Relaxed structures from a DFT study of Au on B's site at the B core of the 30° Shockley partial in BAs (F-43m)

They can include metastable forms and reference structures, such as a clean host or a free molecule. Learned potentials proposed many of the starting structures, and made any amorphous part.

The defect in the perfect supercell (As288AuB287), relaxed in r2SCAN with forces of up to 0.14 eV/Å left:
576
Lattice="17.5808 -16.5754 0 17.5808 16.5754 0 0 0 13.5337" pbc="T T T"
As 17.583 -14.498 0.002
B 19.534 -13.815 0.002
As 13.675 -11.729 0.003
As 19.528 -11.744 0.003
B 21.479 -11.062 0.002
B 15.629 -11.043 0.001
As 9.766 -8.974 0.001
As 15.626 -8.973 0.001
As 21.473 -8.989 0.005
B 11.719 -8.284 0.001
B 17.578 -8.286 0.001
B 23.424 -8.309 0.004
As 11.72 -6.213 0
As 17.578 -6.215 0.001
As 23.406 -6.231 0.02
B 25.362 -5.559 0.018
B 7.813 -5.525 0
B 13.673 -5.524 0.001
B 19.53 -5.526 0.001
As 7.814 -3.454 0
As 13.675 -3.453 0
As 19.537 -3.454 0
As 31.264 -3.43 0.009
B 3.906 -2.765 0.001
B 9.767 -2.764 0
B 15.629 -2.763 0
B 21.493 -2.766 -0.001
B 27.368 -2.718 0.019
As 3.906 -0.694 0.001
As 9.768 -0.693 0
As 15.629 -0.691 0
As 21.492 -0.693 0
As 33.218 -0.675 0.003
As 27.351 -0.649 0.022
B 0.007 0.005 0.004
B 5.859 -0.006 0.001
B 11.721 -0.002 0
B 17.582 0 0
B 23.447 -0.002 0
B 29.316 0.026 0.005
As 5.855 2.062 0.001
As 11.72 2.07 0
As 17.581 2.072 0
As 23.444 2.072 0.001
As 29.306 2.092 0.005
B 7.81 2.75 0.003
B 19.535 2.762 0
B 25.395 2.77 0.002
B 31.262 2.778 0.002
As 7.803 4.817 0.003
As 13.669 4.836 -0.001
As 19.533 4.835 0
As 25.393 4.84 0.001
B 9.759 5.512 0.006
B 15.623 5.528 0
B 21.486 5.526 0
B 27.347 5.531 0.001
As 9.748 7.58 0.007
As 15.62 7.601 -0.001
As 21.486 7.598 0
B 11.71 8.27 0.034
B 17.575 8.29 0
B 23.439 8.29 0
As 17.576 10.362 -0.001
As 23.441 10.361 0
B 13.687 11.066 0.035
B 19.531 11.051 -0.001
As 19.534 13.122 0
B 15.635 13.824 0.006
As 11.791 10.31 0.274
B 16.605 -13.808 1.694
As 16.602 -11.738 1.694
As 22.459 -11.747 1.694
B 18.553 -11.051 1.694
B 12.696 -11.042 1.694
As 12.695 -8.973 1.693
As 18.55 -8.979 1.694
As 24.408 -8.989 1.696
B 8.789 -8.285 1.692
B 14.649 -8.284 1.693
B 20.501 -8.292 1.696
As 8.79 -6.214 1.692
As 14.649 -6.213 1.692
As 20.495 -6.219 1.698
As 26.368 -6.228 1.706
B 10.743 -5.524 1.692
B 16.602 -5.524 1.692
B 22.44 -5.531 1.705
As 4.884 -3.454 1.692
As 10.744 -3.453 1.692
As 16.605 -3.453 1.692
As 22.47 -3.458 1.69
As 28.334 -3.445 1.707
B 6.837 -2.765 1.692
B 12.698 -2.763 1.692
B 18.56 -2.763 1.692
B 24.434 -2.773 1.681
B 30.285 -2.749 1.7
As 0.981 -0.688 1.694
As 6.837 -0.695 1.693
As 12.698 -0.692 1.692
As 18.56 -0.691 1.691
As 24.424 -0.693 1.69
As 30.283 -0.678 1.697
B 2.933 -0.001 1.694
B 8.791 -0.006 1.693
B 14.652 -0.001 1.691
B 20.514 -0.001 1.691
B 26.369 0.027 1.706
B 32.237 0.01 1.695
As 2.93 2.07 1.694
As 8.789 2.063 1.694
As 14.651 2.07 1.691
As 20.512 2.071 1.692
As 26.369 2.091 1.699
As 32.233 2.081 1.694
B 4.882 2.757 1.694
B 10.743 2.754 1.694
B 16.604 2.762 1.691
B 22.465 2.762 1.692
B 28.325 2.776 1.696
As 10.741 4.823 1.696
As 16.602 4.835 1.691
As 22.464 4.835 1.692
As 28.324 4.845 1.694
B 6.831 5.515 1.694
B 12.699 5.503 1.704
B 18.556 5.525 1.692
B 24.416 5.529 1.692
As 12.698 7.569 1.714
As 18.555 7.598 1.691
As 24.416 7.6 1.692
B 8.781 8.276 1.699
B 14.647 8.29 1.695
B 20.509 8.288 1.692
As 14.678 10.367 1.715
As 20.511 10.36 1.691
B 16.625 11.055 1.705
B 22.464 11.05 1.691
As 16.613 13.128 1.697
B 18.564 13.816 1.695
B 28.323 -5.524 1.806
As 17.581 -14.501 3.385
B 19.534 -13.813 3.385
As 13.672 -11.735 3.385
As 19.531 -11.742 3.385
B 21.483 -11.054 3.385
B 15.625 -11.047 3.385
As 9.765 -8.973 3.385
As 15.623 -8.976 3.385
As 21.481 -8.982 3.385
B 11.718 -8.283 3.384
B 17.575 -8.287 3.385
B 23.433 -8.293 3.386
As 11.719 -6.213 3.384
As 17.573 -6.215 3.386
As 23.431 -6.22 3.387
B 7.814 -5.525 3.383
B 13.672 -5.524 3.384
B 19.523 -5.526 3.388
B 25.386 -5.531 3.386
As 7.814 -3.454 3.384
As 13.675 -3.453 3.384
As 19.536 -3.454 3.383
As 25.399 -3.456 3.383
As 31.26 -3.446 3.389
B 3.91 -2.763 3.385
B 9.768 -2.765 3.384
B 15.629 -2.763 3.383
B 21.492 -2.764 3.383
B 27.35 -2.752 3.387
As 3.909 -0.692 3.385
As 9.768 -0.695 3.384
As 15.63 -0.693 3.383
As 21.49 -0.692 3.384
As 27.348 -0.679 3.387
As 33.212 -0.685 3.386
B 0.003 0.003 3.385
B 5.862 -0.003 3.385
B 11.722 -0.005 3.384
B 17.583 -0.001 3.383
B 23.444 -0.002 3.383
B 29.303 0.01 3.386
As 5.86 2.068 3.385
As 11.722 2.065 3.385
As 17.582 2.071 3.383
As 23.442 2.072 3.384
As 29.301 2.081 3.386
B 7.813 2.756 3.385
B 13.677 2.751 3.387
B 19.535 2.762 3.383
B 25.391 2.775 3.388
B 31.255 2.77 3.385
As 7.811 4.827 3.385
As 13.678 4.819 3.389
As 19.534 4.834 3.383
As 25.391 4.844 3.386
B 9.765 5.517 3.386
B 15.627 5.522 3.385
B 21.487 5.525 3.384
B 27.345 5.532 3.385
As 9.762 7.589 3.388
As 15.629 7.595 3.385
As 21.487 7.597 3.383
B 11.716 8.282 3.394
B 17.583 8.288 3.385
B 23.44 8.29 3.383
As 11.721 10.359 3.443
As 17.596 10.36 3.39
As 23.442 10.361 3.383
B 13.677 11.056 3.395
B 19.545 11.051 3.387
As 19.539 13.123 3.385
B 15.633 13.818 3.386
B 16.604 -13.81 5.076
As 16.602 -11.739 5.076
As 22.461 -11.744 5.076
B 18.554 -11.05 5.076
B 12.695 -11.045 5.076
As 12.694 -8.974 5.076
As 18.552 -8.979 5.076
As 24.412 -8.983 5.076
B 8.788 -8.284 5.076
B 14.647 -8.285 5.076
B 20.505 -8.289 5.076
As 8.789 -6.214 5.076
As 14.646 -6.214 5.076
As 20.503 -6.217 5.076
As 26.366 -6.22 5.076
B 10.743 -5.524 5.076
B 16.597 -5.524 5.076
B 22.457 -5.527 5.076
B 28.317 -5.52 5.076
As 4.887 -3.454 5.076
As 10.744 -3.454 5.076
As 16.605 -3.453 5.076
As 22.466 -3.455 5.076
As 28.326 -3.446 5.077
B 6.839 -2.764 5.076
B 12.698 -2.764 5.076
B 18.56 -2.762 5.076
B 24.421 -2.764 5.076
B 30.28 -2.755 5.076
As 0.98 -0.689 5.076
As 6.839 -0.693 5.076
As 12.699 -0.694 5.076
As 18.559 -0.691 5.076
As 24.42 -0.691 5.076
As 30.279 -0.683 5.076
B 2.932 0 5.076
B 8.792 -0.004 5.076
B 14.654 -0.007 5.075
B 20.513 -0.001 5.076
B 26.371 0.009 5.077
B 32.233 0.006 5.076
As 2.93 2.071 5.076
As 8.79 2.066 5.076
As 14.655 2.062 5.075
As 20.512 2.071 5.076
As 26.37 2.081 5.076
As 32.232 2.077 5.076
B 4.883 2.759 5.076
B 10.744 2.756 5.076
B 16.606 2.759 5.076
B 22.465 2.762 5.076
B 28.323 2.771 5.076
As 10.743 4.826 5.075
As 16.606 4.832 5.076
As 22.463 4.835 5.076
As 28.323 4.841 5.076
B 6.834 5.52 5.076
B 12.698 5.513 5.075
B 18.559 5.523 5.076
B 24.414 5.533 5.076
As 12.699 7.584 5.075
As 18.56 7.595 5.076
As 24.415 7.602 5.076
B 8.784 8.282 5.076
B 14.65 8.287 5.076
B 20.513 8.287 5.076
As 14.663 10.362 5.076
As 20.521 10.359 5.076
B 16.615 11.053 5.076
B 22.47 11.05 5.076
As 16.61 13.126 5.076
B 18.562 13.815 5.076
As 11.721 10.359 6.708
As 17.581 -14.501 6.767
B 19.534 -13.813 6.767
As 13.672 -11.735 6.767
As 19.531 -11.742 6.767
B 21.483 -11.054 6.767
B 15.625 -11.047 6.767
As 9.765 -8.973 6.767
As 15.623 -8.976 6.767
As 21.481 -8.982 6.766
B 11.718 -8.283 6.768
B 17.575 -8.287 6.766
B 23.433 -8.293 6.766
As 11.719 -6.213 6.768
As 17.573 -6.215 6.766
As 23.431 -6.22 6.765
B 7.814 -5.525 6.768
B 13.672 -5.523 6.768
B 19.524 -5.526 6.764
B 25.386 -5.531 6.765
As 7.814 -3.454 6.768
As 13.675 -3.453 6.768
As 19.536 -3.454 6.768
As 25.399 -3.456 6.77
As 31.26 -3.446 6.764
B 3.91 -2.763 6.767
B 9.768 -2.765 6.767
B 15.629 -2.763 6.768
B 21.492 -2.764 6.769
B 27.351 -2.752 6.766
As 3.909 -0.692 6.767
As 9.768 -0.695 6.767
As 15.63 -0.693 6.769
As 21.49 -0.692 6.768
As 27.348 -0.679 6.766
As 33.212 -0.685 6.767
B 0.003 0.003 6.767
B 5.862 -0.003 6.767
B 11.722 -0.005 6.767
B 17.583 -0.001 6.768
B 23.444 -0.003 6.77
B 29.303 0.01 6.766
As 5.86 2.068 6.767
As 11.722 2.065 6.766
As 17.582 2.071 6.769
As 23.442 2.072 6.768
As 29.301 2.081 6.767
B 7.813 2.756 6.766
B 13.677 2.75 6.764
B 19.535 2.762 6.768
B 25.392 2.774 6.765
B 31.255 2.769 6.767
As 7.811 4.827 6.766
As 13.678 4.818 6.761
As 19.534 4.834 6.769
As 25.391 4.843 6.766
B 9.764 5.517 6.765
B 15.627 5.522 6.766
B 21.487 5.525 6.768
B 27.345 5.532 6.767
As 9.762 7.588 6.763
As 15.629 7.595 6.766
As 21.487 7.597 6.769
B 11.716 8.281 6.756
B 17.583 8.288 6.766
B 23.44 8.29 6.769
As 17.596 10.36 6.762
As 23.442 10.361 6.769
B 13.677 11.056 6.757
B 19.545 11.051 6.764
As 19.539 13.123 6.767
B 15.633 13.818 6.766
B 28.323 -5.525 8.346
As 26.368 -6.228 8.446
B 22.44 -5.531 8.447
As 28.335 -3.447 8.447
B 26.369 0.026 8.448
B 12.7 5.501 8.446
As 12.699 7.566 8.436
As 14.678 10.367 8.437
B 16.625 11.055 8.447
B 16.605 -13.808 8.458
As 16.602 -11.738 8.458
As 22.459 -11.748 8.457
B 18.553 -11.051 8.458
B 12.696 -11.042 8.458
As 12.695 -8.973 8.459
As 18.55 -8.979 8.457
As 24.408 -8.989 8.455
B 8.789 -8.285 8.46
B 14.649 -8.284 8.459
B 20.501 -8.292 8.456
As 8.79 -6.214 8.46
As 14.649 -6.213 8.459
As 20.495 -6.219 8.453
B 10.743 -5.524 8.46
B 16.602 -5.524 8.459
As 4.884 -3.454 8.46
As 10.744 -3.453 8.46
As 16.605 -3.453 8.46
As 22.47 -3.458 8.462
B 6.837 -2.765 8.459
B 12.698 -2.763 8.46
B 18.559 -2.763 8.46
B 24.434 -2.773 8.471
B 30.285 -2.75 8.453
As 0.981 -0.688 8.457
As 6.837 -0.695 8.459
As 12.698 -0.692 8.46
As 18.56 -0.691 8.46
As 24.424 -0.694 8.462
As 30.283 -0.678 8.456
B 2.933 -0.001 8.458
B 8.791 -0.006 8.458
B 14.652 -0.002 8.46
B 20.514 -0.001 8.46
B 32.237 0.009 8.457
As 2.93 2.07 8.458
As 8.789 2.063 8.457
As 14.651 2.07 8.461
As 20.512 2.071 8.46
As 26.369 2.09 8.454
As 32.233 2.08 8.458
B 4.882 2.757 8.458
B 10.743 2.753 8.457
B 16.604 2.762 8.46
B 22.465 2.762 8.46
B 28.325 2.776 8.457
As 10.741 4.823 8.455
As 16.602 4.835 8.461
As 22.464 4.835 8.46
As 28.324 4.845 8.458
B 6.831 5.515 8.457
B 18.556 5.525 8.46
B 24.416 5.529 8.46
As 18.555 7.598 8.461
As 24.416 7.6 8.46
B 8.781 8.276 8.452
B 14.647 8.289 8.456
B 20.509 8.288 8.46
As 20.511 10.36 8.461
B 22.464 11.05 8.46
As 16.612 13.127 8.456
B 18.563 13.816 8.457
As 11.792 10.306 9.877
As 17.583 -14.498 10.15
B 19.534 -13.815 10.15
As 13.675 -11.729 10.149
As 19.528 -11.744 10.149
B 21.479 -11.062 10.149
As 21.473 -8.989 10.147
B 23.424 -8.309 10.147
As 23.406 -6.232 10.132
B 25.363 -5.559 10.134
As 31.262 -3.431 10.144
B 27.369 -2.721 10.136
As 27.351 -0.652 10.133
As 33.218 -0.676 10.149
B 0.007 0.005 10.148
B 29.316 0.025 10.148
As 29.306 2.092 10.147
B 7.81 2.75 10.148
B 31.262 2.778 10.15
As 7.803 4.817 10.149
B 9.759 5.512 10.145
As 9.748 7.58 10.143
B 11.711 8.267 10.114
B 13.687 11.064 10.115
B 15.634 13.823 10.146
B 15.629 -11.043 10.15
As 9.766 -8.974 10.151
As 15.626 -8.973 10.15
B 11.719 -8.284 10.151
B 17.578 -8.286 10.151
As 11.72 -6.213 10.151
As 17.578 -6.215 10.151
B 7.813 -5.525 10.151
B 13.673 -5.524 10.151
B 19.53 -5.526 10.15
As 7.814 -3.454 10.151
As 13.675 -3.453 10.151
As 19.537 -3.454 10.151
As 25.422 -3.472 10.168
B 3.906 -2.765 10.151
B 9.767 -2.764 10.151
B 15.628 -2.763 10.151
B 21.493 -2.766 10.152
As 3.906 -0.694 10.151
As 9.768 -0.693 10.151
As 15.629 -0.691 10.152
As 21.492 -0.693 10.152
B 5.859 -0.006 10.15
B 11.721 -0.002 10.151
B 17.582 0 10.151
B 23.447 -0.002 10.153
As 5.855 2.062 10.15
As 11.72 2.069 10.151
As 17.581 2.072 10.152
As 23.443 2.072 10.152
B 13.672 2.763 10.153
B 19.535 2.762 10.152
B 25.395 2.769 10.151
As 13.669 4.836 10.152
As 19.533 4.835 10.152
As 25.393 4.84 10.152
B 15.623 5.528 10.151
B 21.486 5.526 10.152
B 27.347 5.531 10.151
As 15.62 7.601 10.152
As 21.486 7.598 10.152
B 17.575 8.29 10.151
B 23.439 8.29 10.152
As 17.576 10.362 10.152
As 23.441 10.361 10.152
B 19.531 11.05 10.153
As 19.534 13.122 10.151
B 16.619 -13.79 11.843
As 22.437 -11.777 11.843
As 16.61 -11.726 11.843
B 12.697 -11.043 11.843
B 18.56 -11.044 11.843
As 24.354 -9.068 11.842
As 12.696 -8.973 11.843
As 18.555 -8.975 11.843
B 8.789 -8.285 11.843
B 14.649 -8.284 11.843
B 20.507 -8.29 11.843
As 26.118 -6.417 11.844
As 8.79 -6.214 11.843
As 14.649 -6.213 11.843
As 20.506 -6.218 11.843
B 10.743 -5.524 11.843
B 16.602 -5.524 11.843
B 22.461 -5.531 11.843
Au 28.289 -5.5 11.84
As 4.883 -3.454 11.843
As 10.744 -3.453 11.843
As 16.605 -3.453 11.843
As 22.472 -3.458 11.843
As 28.429 -3.147 11.846
B 6.837 -2.764 11.843
B 12.698 -2.763 11.843
B 18.56 -2.763 11.843
B 24.43 -2.77 11.843
B 30.367 -2.635 11.843
As 0.975 -0.693 11.843
As 6.837 -0.694 11.843
As 12.698 -0.692 11.842
As 18.56 -0.691 11.843
As 24.426 -0.694 11.843
As 30.34 -0.6 11.843
B 2.926 -0.009 11.843
B 8.79 -0.004 11.843
B 14.651 -0.001 11.843
B 20.514 -0.001 11.843
B 26.377 0.008 11.844
B 32.275 0.059 11.843
As 2.921 2.058 11.843
As 8.789 2.067 11.842
As 14.65 2.071 11.843
As 20.512 2.071 11.843
As 26.373 2.081 11.843
As 32.255 2.111 11.843
B 4.868 2.738 11.843
B 10.742 2.76 11.842
B 16.603 2.763 11.843
B 22.466 2.763 11.843
B 28.327 2.772 11.843
As 10.738 4.833 11.842
As 16.601 4.836 11.843
As 22.464 4.835 11.843
As 28.325 4.843 11.843
B 6.797 5.463 11.842
B 12.687 5.54 11.842
B 18.555 5.526 11.843
B 24.416 5.529 11.843
As 12.68 7.623 11.842
As 18.553 7.599 11.843
As 24.416 7.6 11.843
B 8.7 8.161 11.842
B 14.638 8.295 11.842
B 20.508 8.288 11.843
As 14.618 10.366 11.842
As 20.51 10.36 11.843
B 16.584 11.053 11.843
B 22.463 11.05 11.843
As 16.6 13.126 11.843
B 18.555 13.811 11.843
As 25.421 -3.471 13.518
B 13.672 2.763 13.532
